DFT results

formula & case & functional & remark & result \\
\hline
scission of CoI* into Co* and I* on a CoAl(110) surface exposing both Al and Co & - & RPBE//rev-vdW-DF2 & the program warned about an electronic state; no saddle, as the path falls straight to the products & energy of the proposed path's top above the adsorbed reactant 0.03 eV \\
amorphous In2O3 & O atom (neighbours In at 2.09 Å (which has 6 O), In at 2.14 Å (5 O), In at 2.17 Å (6 O), In at 2.20 Å (5 O); 3.01 Å from the defect) at an O vacancy (charge 0; the missing O was bonded to 4 In; nearest metals In at 1.6 Å, In at 1.8 Å, In at 2.2 Å, In at 2.5 Å and In at 3.6 Å) & r2SCAN ΔSCF & not checked against measurements; a learned potential made the glass & core-level O 1s binding-energy shift (relative to its element's mean in the defect-free film) -0.16 eV \\
a-In–Ga–Zn–O with cation ratio In:Ga:Zn = 2:1:1 & O atom (bonded to 1 In and 2 Ga; 3.64 Å from the defect) at an O vacancy holding one H (charge -1; as H on metal; the missing O was bonded to 1 In and 2 Ga; nearest metals Ga at 1.8 Å, In at 2.1 Å, Ga at 2.7 Å, In at 3.2 Å and Zn at 3.3 Å) & LAK on r2SCAN geometries & such values missed their lab check; a learned potential made the glass; it may ionize in a larger cell; metals trap two of the electrons, and in HSE06 such forms are almost never as stable as charge +1; includes a lasting rearrangement of the glass & quadrupole coupling C_Q of ¹⁷O 4.30 MHz \\
the reaction 2 NH* → NH2* + N* on N/Ti-terminated TiN(100) & - & rev-vdW-DF2 & - & N-H distance in the transition state (breaking bond) 1.25 Å; N-H distance in the transition state (forming bond) 1.39 Å; magnitude of the transition state's imaginary frequency (rigid slab) 1335 cm-1; net Bader charge on the adsorbate in the transition state -1.28 e; zero-point correction to the forward barrier -0.07 eV \\
a-In–Ga–Zn–O with cation ratio In:Ga:Zn = 1:1:4 & O atom (neighbours Ga at 1.82 Å (which has 4 O), Zn at 1.94 Å (4 O), Zn at 2.08 Å (5 O)), pristine structure from quench run 1 & LAK ΔSCF on r2SCAN geometries & not checked against measurements; a learned potential made the glass & core-level O 1s binding-energy shift (relative to its element's mean in the defect-free film) -0.17 eV \\
Si$_4$O$_5$N$_2$/Si(001) & Si atom (bonded to 1 H at 1.60 Å and 3 Si at 2.36 to 2.43 Å; bonded to the added H; 2.1 Å into the Si from the interface) at interstitial H (charge +1; 1.0 Å into the Si from the interface) in a stack & HSE06 ΔSCF & atoms' shifts narrowly missed their lab check; one small model of the interface; the frozen core made Si's shifts 12% too large in test molecules & core-level Si 2p binding-energy shift (relative to the same atom without the defect) 1.14 eV \\
Cl adatom on clean Ta(110) & at an adsorbate coverage of 0.81 per square nanometre & vdW-DF2 & the same calculation in r2SCAN+rVV10 missed its lab check & adsorption energy (negative if bound) -4.22 eV; adsorption energy (against half a free Cl2 molecule) -3.08 eV \\
monoclinic (P21/c) ZrO2 with Zn on 3.12% of the cation sites and W on 3.12% of the cation sites & stress-free, one quasi-random Zr30ZnWO64 cell & HSE06 & not checked against measurements & mean optical permittivity 4.55 \\